First-principles data

## Ga2VNb3C2 (P3m1)
DFT-PBEsol results
lowest optical-branch frequency at the BZ center (negative for an imaginary mode): 86.82 cm-1